* added boron atom in amorphous Ti₄₂Si₈N₅₀, results from individual cells averaged: r2SCAN on a learned potential's geometries (remark: a learned potential made the glass; too high, as those sites weren't relaxed in DFT) median energy of the non-lowest sites above the most stable 2.83 eV
* added argon atom in amorphous Ru₅₀Ta₅₀, results from individual cells averaged: r2SCAN on a learned potential's geometries (remark: a learned potential made the glass; too high, as those sites weren't relaxed in DFT) median energy of the non-lowest sites above the most stable 2.55 eV